Computed values

formula & symmetry & method & logarithmic derivative of the magnetic moment with respect to volume & B [GPa] \\
\hline
V2FePt & P4/mmm & r2SCAN meta-GGA & 4.40 & 215 \\
antiperovskite Co3ZnC & - & r2SCAN meta-GGA & 2.40 & 205 \\
Ce2Ir5B2 & R-3m & r2SCAN meta-GGA & 6.06 & 225 \\
Ni3Pt2Cu3 & Pmmm, orthorhombic & r2SCAN meta-GGA & 1.32 & 204 \\